DFT results

melt-quenched amorphous InGaZnO4 (quench rate 3 K/ps), O atom (bonded to 2 In and 2 Zn; 2.86 Å from the defect) at an O vacancy with one H 2.1 Å away (charge -1; as H on metal; the missing O was bonded to 2 In, 1 Ga and 1 Zn; the metals nearest to the vacant site are In at 1.3 Å, In at 2.1 Å, Ga at 2.3 Å, Zn at 2.7 Å and Ga at 3.4 Å) | r²SCAN (remark: not checked against measurements; a learned potential made the glass; metals trap two of the electrons, and in HSE06 such forms are almost never as stable as charge +1; without the cell's charged background, about 0.2 eV higher per unit of positive charge; with the core hole its sign may differ) | initial-state oxygen 1s core-electron binding energy minus its mean value in the film without defects: -0.47 eV | change in the atom's initial-state O 1s binding energy on introducing the defect: 0.01 eV
dimerized (100) surface of Si0.5Ge0.5 with (2×1) periodicity and one chlorine atom adsorbed on each dimer atom, surface Si atom (bonded to Cl, Si and 2 Ge, and to N of the adsorbate; 1.7 Å below the adsorbate-free surface's top heavy atom) beside intact adsorbed Hf(NMe2)4, 0.82 nm⁻² coverage | r2SCAN ΔSCF on r2SCAN+rVV10 geometries (remark: its lab check passed, but had no case like this; one random arrangement of the alloy; at best metastable, as a reacted form is lower; less sure, as electrons probably drifted into a level that the hole pulls down) | Si 2p3/2 BE (vs. E_vac of the adsorbate-free surface, one-point calibration to experiment): 106.50 eV | ΔEB(Si 2p3/2) relative to the substrate line: 1.19 eV | ΔBE_final(Si 2p3/2) vs. substrate peak: 0.15 eV
free pair of neutral lanthanum and rhenium atoms, lowest state found, head-on (180° c.m. scattering), c.m. energies | scalar-relativistic LDA (remark: not checked against measurements) | r_min(E = 1000 eV): 0.759 angstrom | r_min(E = 3000 eV): 0.562 angstrom
Si(OCH3)3(OH) + H2O → Si(OCH3)2(OH)2 + CH3OH (gas-phase protonolysis) | ωB97X-D3(BJ) | r(Si–O) for the bond formed in the first product: 1.64 angstrom | Si–O Mayer bond order in the first product (new bond): 1.26 | Hirshfeld stockholder charge on the first product's silicon atom: 0.56 e | length of the new hydrogen–oxygen bond in the second reaction product: 0.96 angstrom | MBO(H–O) for the new bond in the second product: 0.98
reactant complex of the gas-phase protolysis Ru(Me-amd)2(CO)2 + CH3OH → Ru(Me-amd)(CH3O)(CO)2 + HMe-amd, singlet; HMe-amd: N,N'-dimethylacetamidine, Me-amd: N,N'-dimethylacetamidinate | ωB97X-D3(BJ) | entropy relative to the separated reactants at 298 K and 1 bar: -159.3 J/(mol K) | total Hirshfeld charge of the reactant 1 fragment: 0.04 e
bare rutile SnO2(110), ordered monolayer of the carboxylic acid C7HF5O2 (R-COOH → RCOO* + H*, R = pentafluorophenyl, H* on a surface anion), 1.86 molecules per nm², 2 per cell | rev-vdW-DF2 (remark: this kind of calculation missed its lab check; sensitive to the slab's thickness; such changes were mostly too negative) | work function change upon coating (vacuum level shift, no band bending): -1.06 eV
pristine AlN(10-10) surface, reaction TiCl4 → TiCl3* + Cl* (dissociative adsorption), 0.93 nm² surface cell | r2SCAN+rVV10 (remark: this method missed its lab check on barriers; other bonds change too; the saddle covers only part of the step) | Ea from the start of the path: 1.33 eV | relative energy of the transition state (zero = separated reactants): -3.42 eV | Ea,rev: 0.69 eV
amorphous ternary oxide containing indium and gallium in a mole ratio of 1 to 5, In atom (with a share of the trapped electrons; neighbours O at 2.16, 2.19, 2.48 and 2.56 Å; nearest metal Ga at 2.61 Å; 1.82 Å from the defect) at an O vacancy with one H 3.2 Å away (charge -1; as H on metal; the missing O was bonded to 3 Ga; the metals nearest to the vacant site are Ga at 1.6 Å, In at 1.8 Å, Ga at 2.1 Å, Ga at 3.1 Å and Ga at 3.4 Å) | r²SCAN (remark: a learned potential made the glass; metals trap two of the electrons, and in HSE06 such forms are almost never as stable as charge +1) | sphere-projected s population difference for the same atom (defective minus defect-free): 0.25